DFT results

Formula	Method	Remark	Result
film of TaGe2(0001) [P6_222] on Mg4Ta2O9(0001) [P-3c1]	r2SCAN+rVV10	this method failed a lab check: work of separation	work of separation (WoS) 1.25 J/m2
P-31c Ti6O(10-10) on Im-3m Ta(110)	r2SCAN+rVV10	-	work of separation (WoS) 4.11 J/m2; shortest nearest-neighbour distance across the interface 2.53 Å; interfacial contact potential -1.74 eV
film of IrO2(100) [P4_2/mnm] on MgAl2O4(110) [Fd-3m]	r2SCAN+rVV10	this method failed a lab check: work of separation	work of separation (WoS) 2.49 J/m2
I4/mcm Mo5Si3(110) on Cmcm LaRh(111)	r2SCAN+rVV10	-	work of separation (WoS) 3.05 J/m2; shortest nearest-neighbour distance across the interface 2.29 Å; interfacial contact potential 1.66 eV